{"formula": "orthorhombic LuNiH4", "sg": "Cmcm, No. 63", "xc": "r²SCAN", "NN Ni–H separation [angstrom]": 1.58, "NN Lu–H separation [angstrom]": 2.20}